First-principles data

PH$_2$F$_3$ (space group Cmcm, no. 63) (external pressure of 1.5 GPa) was studied in rVV10, where its lowest Γ-point phonon frequency excluding acoustic modes (imaginary reported as negative) equals -40.45 1/cm. Within DFT (r2SCAN), pyrochlore calcium pyrotantalate (external pressure of 7.5 GPa) (remark: doubtful: two programs disagree under PBEsol) is found to have a static dielectric constant κ of 47. Experimentally, Ca2Ta2O7 (monoclinic weberite polytype) at ambient pressure has a static permittivity of 22.6 (ceramic, microwave frequency, corrected for porosity). Sn$_2$SiGeSe$_6$ (space group R3, no. 146) was studied in DFT (LDA), where its bulk modulus equals 54 GPa. Within DFT (r2SCAN), MgZnS$_2$ (space group P3m1, no. 156) is found to have an atomic volume of 21 Å³ per atom. Within DFT (PBEsol), Ta3Pd (space group Pm-3n) is found to have a bulk modulus of 223 GPa. Within GAM, Mg$_6$ZrSn (space group Amm2, no. 38) is found to have an atomic volume of 22 Å³ per atom. HfSnSe$_2$Te$_2$ (space group C2/m, no. 12) (biaxial ε$_∥$ = +1%, (100) plane) was studied in r²SCAN+D3(BJ) (remark: doubtful: it relaxed to a cell whose proportions differ from the given one's by over 8%), where its lowest Γ-point phonon frequency excluding acoustic modes (imaginary reported as negative) equals 31.86 1/cm. Sn$_5$SSe$_2$Te$_2$ (space group I4mm, no. 107) was studied in hybrid DFT (HSE06), where its mass density equals 5.883 g/cm3, its avg. NN distance r$_{NN}$ equals 2.847 Å, its unit-cell edge length a equals 4.339 Å, its unit-cell parameter c equals 31.14 Å and its Sn-site bond length averaged over the 6 nearest neighbours equals 3.093 Å. Zr$_2$Ir$_3$Cd$_2$ (space group R$\bar{3}$m, no. 166) (uniaxial [1$\bar{1}$00] strain of +2.4%, laterally clamped) was studied in DFT (r2SCAN), where its calculated bandgap equals 0.0 eV. Within PET-OMAD-S (machine-learned potential), MgYAu$_2$Zn$_2$ (space group P$\bar{3}$m1, no. 164) is found to have a C44 of 30.56 GPa, a ν$_{VRH}$ of 0.325, a polycrystalline longitudinal sound velocity of 3.739 km s⁻¹, a v$_t$ (polycrystal) of 1.902 km s⁻¹ and a Debye temperature derived from elastic moduli of 240.3 K. SrCaSc$_4$O$_8$ (space group F$\bar{4}$3m, no. 216) was studied in DFT (PBEsol) (remark: without LO-TO splitting), where its top zone-centre optical mode equals 636 1/cm. Within SOGGA, LaRu$_2$BGe$_2$ (space group P4/mmm, no. 123) (remark: doubtful: the average over energy may be far from the value at the Fermi level itself, and can even change the other way) is found to have a density of states within about 0.2 eV of the Fermi energy of 0.472 states/eV per atom.